First-principles data

MACE-MPA-0+D3(BJ) (machine-learned potential) predicts that a neutral zirconium antisite on the hafnium site (site 3 of 4) in ZrHf4SSe9 (P3m1) (45 atoms per supercell, pure elements as reference) has an energy of formation of 0.1 eV.
HSE06+D3(BJ) predicts that a 2D form of SnWNbS6 (Cm) (layer count 2) has a vacuum work function of 6.0 eV.
hybrid DFT (HSE06) gives the (11-20) surface of AlGa4N2P3 (R3m) (7.2 Å thick film) an electron affinity χ of 3.9 eV.
DFT (r2SCAN) gives the (110) surface of PdAgZn2 (P4/mmm) (4.0 Å film) (remark: doubtful) a density of states N(E) averaged over approximately EF ± 0.2 eV of 0.353 states/eV per atom.